Calculated properties

| Formula | Space group | experiment | Method | E_coh (DMC) [eV atom⁻¹] |
|---|---|---|---|---|
| X2-Sc2SiO5 | C2/c, No. 15 | - | diffusion Monte Carlo on cohesion (with LDA's fixed nodes) | 6.868 |
| Na4B2O5 | C2/c | - | diffusion Monte Carlo on cohesion (with LDA's fixed nodes) | 5.07 |
| tetragonal K3Mg2Cl7 | I4/mmm, No. 139 | - | diffusion Monte Carlo on cohesion (with LDA's fixed nodes) | 3.54 |
| orthorhombic MgSiN2 | - | - | diffusion Monte Carlo on cohesion (with LDA's fixed nodes) | 5.351 |
| rhombohedral BaCaNI | R-3m, No. 166 | - | diffusion Monte Carlo on cohesion (with LDA's fixed nodes) | 3.79 |
| quartz (SiO2) | P3121, No. 152 | cohesive energy = 1851 kJ/mol (quartz, 0 K) | diffusion Monte Carlo on cohesion (with LDA's fixed nodes) | 6.53 |
| trigonal Ba3P6O6N8 | P-3, No. 147 | - | diffusion Monte Carlo on cohesion (with LDA's fixed nodes) | 5.32 |
| orthorhombic BaSi6ON8 | Imm2, No. 44 | - | diffusion Monte Carlo on cohesion (with LDA's fixed nodes) | 6.06 |
| ferroelectric RbH2PO4 | Fdd2, No. 43 | - | diffusion Monte Carlo on cohesion (with LDA's fixed nodes) | 4.49 |
| Sr4Al6O12S | I-43m | - | diffusion Monte Carlo on cohesion (with LDA's fixed nodes) | 6.09 |
| cubic Cs3SbS3 | P213, No. 198 | - | diffusion Monte Carlo on cohesion (with LDA's fixed nodes) | 3.16 |
| tetragonal NaAlSe2 | I4/mcm, No. 140 | - | diffusion Monte Carlo on cohesion (with LDA's fixed nodes) | 3.71 |
| tetragonal ordered MgSe0.2S0.8 | I4/mmm, No. 139 | - | diffusion Monte Carlo on cohesion (with LDA's fixed nodes) | 3.86 |
| YAlSe3 | Ama2 | - | diffusion Monte Carlo on cohesion (with LDA's fixed nodes) | 4.71 |
| antiperovskite K3OBr | - | - | diffusion Monte Carlo on cohesion (with LDA's fixed nodes) | 2.85 |
| orthorhombic MgAl2SiN4 | Pmn21, No. 31 | - | diffusion Monte Carlo on cohesion (with LDA's fixed nodes) | 5.60 |
| trigonal Se | P3121, No. 152 | cohesive energy = 54.3 kcal/mol | diffusion Monte Carlo on cohesion (with LDA's fixed nodes) | 2.43 |
| Na6TeO6 | P21/c | - | diffusion Monte Carlo on cohesion (with LDA's fixed nodes) | 3.52 |
| rhombohedral Ba2MgB6O12 | R-3, No. 148 | - | diffusion Monte Carlo on cohesion (with LDA's fixed nodes) | 6.45 |
| chalcopyrite MgSiP2 | I-42d | - | diffusion Monte Carlo on cohesion (with LDA's fixed nodes) | 3.75 |
| monoclinic Al4SiO8 | C2/m, No. 12 | - | diffusion Monte Carlo on cohesion (with LDA's fixed nodes) | 6.42 |
| orthorhombic GeSe | Cmcm, No. 63 | GeSe (Pnma): cohesive energy = 642 kJ/mol (heats of formation) | diffusion Monte Carlo on cohesion (with LDA's fixed nodes) | 3.32 |
| monoclinic CaSeO3 | P21, No. 4 | - | diffusion Monte Carlo on cohesion (with LDA's fixed nodes) | 4.53 |
| tetragonal CsN3 | - | - | diffusion Monte Carlo on cohesion (with LDA's fixed nodes) | 3.86 |